Computed values

MgY3C in Pm-3m, +1% uniaxial strain along [110] | HSE06 | near-Fermi-level density of states (DOS, window half-width ≈ 0.2 eV): 0.931 states/eV per atom | strain-induced change in total energy: 0.889 meV/atom | σ_uniaxial (tensile > 0): 1.115 GPa
WNi2 intermetallic in No. 71, under biaxial strain of -1% in the (001) plane | OFR2 | near-Fermi-level density of states (DOS, window half-width ≈ 0.2 eV): 0.590 states/eV per atom | average band velocity magnitude at EF: 4.158 10⁵ m/s
Au2AgPdIn2 intermetallic in No. 115 | r2SCAN | near-Fermi-level density of states (DOS, window half-width ≈ 0.2 eV): 0.375 states/eV per atom
hcp Ru in P63/mmc, +1% uniaxial strain along [1-100] | r2SCAN | near-Fermi-level density of states (DOS, window half-width ≈ 0.2 eV): 0.778 states/eV per atom | average band velocity magnitude at EF: 6.719 10⁵ m/s | strain-induced change in total energy: 2.160 meV/atom | σ_uniaxial (tensile > 0): 5.057 GPa
NiAlGa intermetallic in No. 38 | r2SCAN+rVV10 | near-Fermi-level density of states (DOS, window half-width ≈ 0.2 eV): 0.359 states/eV per atom
Pt4ZnCuAl2 intermetallic in No. 65 | HSE06 | near-Fermi-level density of states (DOS, window half-width ≈ 0.2 eV): 0.181 states/eV per atom | Voigt–Reuss–Hill shear modulus: 84.30 GPa | VRH Young's modulus: 222.5 GPa | Poisson's ratio νH in the Hill approximation: 0.320 | vL (polycrystal): 4.717 km s⁻¹ | shear sound speed (polycrystalline): 2.429 km s⁻¹
Ti3ZnN in P63/mmc | PBEsol | near-Fermi-level density of states (DOS, window half-width ≈ 0.2 eV): 0.398 states/eV per atom | Voigt–Reuss–Hill shear modulus: 91.23 GPa | VRH Young's modulus: 226.9 GPa | C11: 298.7 GPa | C12: 75.48 GPa | C13: 65.41 GPa
ordered Sn0.5Ge2.5C in No. 160 | TM | near-Fermi-level density of states (DOS, window half-width ≈ 0.2 eV): 0.089 states/eV per atom
ordered PdGe0.4Si0.6 in No. 123, in the Ru5Ge2Si3 lattice | LDA | near-Fermi-level density of states (DOS, window half-width ≈ 0.2 eV): 0.296 states/eV per atom
ReAlPb intermetallic in No. 129 | r2SCAN | near-Fermi-level density of states (DOS, window half-width ≈ 0.2 eV): 0.576 states/eV per atom
Ta2WCu in Fm-3m | rSCAN | near-Fermi-level density of states (DOS, window half-width ≈ 0.2 eV): 0.791 states/eV per atom | average band velocity magnitude at EF: 3.561 10⁵ m/s
Al3InN3As in No. 160 | optB86b-vdW | near-Fermi-level density of states (DOS, window half-width ≈ 0.2 eV): 0.137 states/eV per atom
Sn2Cd3ZnSr2Si2 in No. 5 | HSE06 | near-Fermi-level density of states (DOS, window half-width ≈ 0.2 eV): 0.201 states/eV per atom
indium gallium telluride InGaTe in No. 156, +2% strain along [0001], no Poisson relaxation | HISS+SOC | near-Fermi-level density of states (DOS, window half-width ≈ 0.2 eV): 0.239 states/eV per atom | average band velocity magnitude at EF: 8.360 10⁵ m/s | strain-induced change in total energy: 1.415 meV/atom | σ_uniaxial (tensile > 0): 0.794 GPa
IrRhZnSn intermetallic in No. 216 | r2SCAN+rVV10+SOC | near-Fermi-level density of states (DOS, window half-width ≈ 0.2 eV): 0.500 states/eV per atom | average band velocity magnitude at EF: 3.970 10⁵ m/s
Ta3Nb4 intermetallic in No. 139, ε_biax = -2.4% in the (001) plane, all other strains zero | HISS+SOC | near-Fermi-level density of states (DOS, window half-width ≈ 0.2 eV): 1.064 states/eV per atom | strain-induced change in total energy: 28.45 meV/atom | average in-plane stress (tensile positive): -11.27 GPa
Zn2Ni3Si in R-3m | r2SCAN+rVV10 | near-Fermi-level density of states (DOS, window half-width ≈ 0.2 eV): 0.331 states/eV per atom
ordered W1.5Mo0.5Co in No. 42, in the Nb3MoCo2 lattice | optB88-vdW | near-Fermi-level density of states (DOS, window half-width ≈ 0.2 eV): 1.044 states/eV per atom
MnCo intermetallic in No. 51 | PBEsol | near-Fermi-level density of states (DOS, window half-width ≈ 0.2 eV): 0.971 states/eV per atom | average band velocity magnitude at EF: 2.808 10⁵ m/s
Rh2CuV in Fm-3m, on the lattice of Rh2CuPb | PBEsol (remark: doubtful: the average over energy may be far from the value at the Fermi level itself, and can even change the other way) | near-Fermi-level density of states (DOS, window half-width ≈ 0.2 eV): 0.622 states/eV per atom
BaMgAl intermetallic in No. 139, uniaxially strained by -1% along [110] | r2SCAN+SOC | near-Fermi-level density of states (DOS, window half-width ≈ 0.2 eV): 0.628 states/eV per atom | strain-induced change in total energy: 0.440 meV/atom | σ_uniaxial (tensile > 0): -0.478 GPa
rock-salt InN, uniaxially strained by -3% along [110] | optB88-vdW | near-Fermi-level density of states (DOS, window half-width ≈ 0.2 eV): 0.080 states/eV per atom | strain-induced change in total energy: 10.13 meV/atom | σ_uniaxial (tensile > 0): -8.281 GPa
Pd3In2S2 in R-3m | LDA | near-Fermi-level density of states (DOS, window half-width ≈ 0.2 eV): 0.431 states/eV per atom
vanadium telluride V2Te in No. 129 | r2SCAN+rVV10 | near-Fermi-level density of states (DOS, window half-width ≈ 0.2 eV): 0.836 states/eV per atom
Ga3GeSe2 in No. 71 | r2SCAN | near-Fermi-level density of states (DOS, window half-width ≈ 0.2 eV): 0.215 states/eV per atom | Voigt–Reuss–Hill shear modulus: 42.14 GPa | VRH Young's modulus: 103.9 GPa | Poisson's ratio νH in the Hill approximation: 0.233 | vL (polycrystal): 4.451 km s⁻¹ | shear sound speed (polycrystalline): 2.627 km s⁻¹
NiSr2O2F2 in No. 139 | BLYP | near-Fermi-level density of states (DOS, window half-width ≈ 0.2 eV): 0.363 states/eV per atom | electron spin polarization in an energy window around EF: -58.43 % | max. atomic spin moment ms: 0.574 Bohr magnetons
Sc3ZnAl2 intermetallic in No. 123, under biaxial strain of -1.5% in the (110) plane | SCAN+rVV10 | near-Fermi-level density of states (DOS, window half-width ≈ 0.2 eV): 0.514 states/eV per atom | strain-induced change in total energy: 7.647 meV/atom | average in-plane stress (tensile positive): -3.409 GPa
Ti3Co2Ir3 intermetallic in No. 189, -3.6% strain along [0001], no Poisson relaxation | r2SCAN | near-Fermi-level density of states (DOS, window half-width ≈ 0.2 eV): 0.910 states/eV per atom | strain-induced change in total energy: 21.64 meV/atom | σ_uniaxial (tensile > 0): -14.15 GPa
SrAg intermetallic in No. 166 | r2SCAN | near-Fermi-level density of states (DOS, window half-width ≈ 0.2 eV): 0.564 states/eV per atom | average band velocity magnitude at EF: 5.580 10⁵ m/s
TiRh2Sn intermetallic in No. 139 | AM05 | near-Fermi-level density of states (DOS, window half-width ≈ 0.2 eV): 0.590 states/eV per atom | average band velocity magnitude at EF: 2.466 10⁵ m/s
TiCrC2 in R3m | PBEsol | near-Fermi-level density of states (DOS, window half-width ≈ 0.2 eV): 0.083 states/eV per atom
Ti2Pb in Cmcm | HSE06 (remark: doubtful: it relaxed to a cell whose proportions differ from the given one's by over 8%) | near-Fermi-level density of states (DOS, window half-width ≈ 0.2 eV): 0.743 states/eV per atom